When hole-type charge carriers in brannerite-type ZnV2O6 is calculated with r2SCAN+SOC, the S at carrier concentration 1e+18 cm⁻³ and T = 600 K is 717 uV/K, the S at carrier concentration 1e+19 cm⁻³ and T = 600 K is 518 uV/K, the S at carrier concentration 1e+20 cm⁻³ and T = 600 K is 322 uV/K and the S at carrier concentration 1e+21 cm⁻³ and T = 600 K is 143 uV/K.
We ran r2SCAN+SOC on electrons in the conduction band of Ca4MgS5 (space group Immm, #71) and found that its S at carrier concentration 1e+18 cm⁻³ and T = 600 K is -597 uV/K, its S at carrier concentration 1e+19 cm⁻³ and T = 600 K is -400 uV/K, its S at carrier concentration 1e+20 cm⁻³ and T = 600 K is -210 uV/K and its S at carrier concentration 1e+21 cm⁻³ and T = 600 K is -67 uV/K.
We ran HSE06+SOC on electrons in Al2BiSb (space group I-42d) and found that its S at carrier concentration 1e+18 cm⁻³ and T = 600 K is -429 uV/K, its S at carrier concentration 1e+19 cm⁻³ and T = 600 K is -288 uV/K, its S at carrier concentration 1e+20 cm⁻³ and T = 600 K is -183 uV/K and its S at carrier concentration 1e+21 cm⁻³ and T = 600 K is -78 uV/K.
When electrons in the conduction band of BaCuScSe3 (space group Cmcm, #63) is calculated with r2SCAN+SOC (remark: The undoped crystal's own electrons and holes change the coefficient by 10 μV/K or more up to 10¹⁸ per cm³ at 900 K, and the second set's often at heavier doping and lower temperature too. Those values hang on the gap, and on giving electrons and holes the same relaxation time. r2SCAN usually makes a gap too narrow. HSE06 gives these bands a gap of 1.37 eV), the S at carrier concentration 1e+18 cm⁻³ and T = 600 K is -558 uV/K, the S at carrier concentration 1e+19 cm⁻³ and T = 600 K is -362 uV/K, the S at carrier concentration 1e+20 cm⁻³ and T = 600 K is -178 uV/K and the S at carrier concentration 1e+21 cm⁻³ and T = 600 K is -60 uV/K.
We ran HSE06+SOC on hole-type charge carriers in delafossite CuTaN2 (space group R-3m, #166) and found that its S at carrier concentration 1e+18 cm⁻³ and T = 600 K is 520 uV/K, its S at carrier concentration 1e+19 cm⁻³ and T = 600 K is 333 uV/K, its S at carrier concentration 1e+20 cm⁻³ and T = 600 K is 215 uV/K and its S at carrier concentration 1e+21 cm⁻³ and T = 600 K is 159 uV/K.
When hole-type charge carriers in BaGaNbO5 (space group C2/c, #15) is calculated with HSE06+SOC, the S at carrier concentration 1e+18 cm⁻³ and T = 600 K is 780 uV/K, the S at carrier concentration 1e+19 cm⁻³ and T = 600 K is 582 uV/K, the S at carrier concentration 1e+20 cm⁻³ and T = 600 K is 384 uV/K and the S at carrier concentration 1e+21 cm⁻³ and T = 600 K is 190 uV/K.
When hole-type charge carriers in AgInTeS (space group Cc, #9) is calculated with HSE06+SOC, the S at carrier concentration 1e+18 cm⁻³ and T = 600 K is 575 uV/K, the S at carrier concentration 1e+19 cm⁻³ and T = 600 K is 382 uV/K, the S at carrier concentration 1e+20 cm⁻³ and T = 600 K is 216 uV/K and the S at carrier concentration 1e+21 cm⁻³ and T = 600 K is 101 uV/K.
When hole-type charge carriers in pyrite-type MgTe2 is calculated with r2SCAN+SOC, the S at carrier concentration 1e+18 cm⁻³ and T = 600 K is 679 uV/K, the S at carrier concentration 1e+19 cm⁻³ and T = 600 K is 480 uV/K, the S at carrier concentration 1e+20 cm⁻³ and T = 600 K is 283 uV/K and the S at carrier concentration 1e+21 cm⁻³ and T = 600 K is 98 uV/K.
We ran HSE06+SOC on electrons in the conduction band of K3Nb3O6(BO3)2 (space group P31m, #157) and found that its S at carrier concentration 1e+18 cm⁻³ and T = 600 K is -573 uV/K, its S at carrier concentration 1e+19 cm⁻³ and T = 600 K is -377 uV/K, its S at carrier concentration 1e+20 cm⁻³ and T = 600 K is -198 uV/K and its S at carrier concentration 1e+21 cm⁻³ and T = 600 K is -81 uV/K.
We ran r2SCAN+SOC on electrons in the conduction band of alpha-PbAlO(BO3) and found that its S at carrier concentration 1e+18 cm⁻³ and T = 600 K is -708 uV/K, its S at carrier concentration 1e+19 cm⁻³ and T = 600 K is -510 uV/K, its S at carrier concentration 1e+20 cm⁻³ and T = 600 K is -312 uV/K and its S at carrier concentration 1e+21 cm⁻³ and T = 600 K is -123 uV/K.
When hole-type charge carriers in Sb2Se3 (space group R-3c, #167) is calculated with r2SCAN+SOC (remark: The undoped crystal's own electrons and holes change the coefficient by 10 μV/K or more up to 10¹⁸ per cm³ at 300 K, up to 10¹⁹ at 600 K and up to 10²⁰ at 900 K, and the second set's often at heavier doping and lower temperature too. Those values, of which some even have their sign reversed, hang on the gap, and on giving electrons and holes the same relaxation time. r2SCAN usually makes a gap too narrow. HSE06 gives these bands a gap of 0.30 eV), the S at carrier concentration 1e+18 cm⁻³ and T = 600 K is -30 uV/K, the S at carrier concentration 1e+19 cm⁻³ and T = 600 K is 43 uV/K and the S at carrier concentration 1e+20 cm⁻³ and T = 600 K is 75 uV/K.
We ran r2SCAN+SOC on electrons in Ga4AsP3 (space group P-43m) and found that its S at carrier concentration 1e+18 cm⁻³ and T = 600 K is -500 uV/K, its S at carrier concentration 1e+19 cm⁻³ and T = 600 K is -312 uV/K, its S at carrier concentration 1e+20 cm⁻³ and T = 600 K is -185 uV/K and its S at carrier concentration 1e+21 cm⁻³ and T = 600 K is -109 uV/K.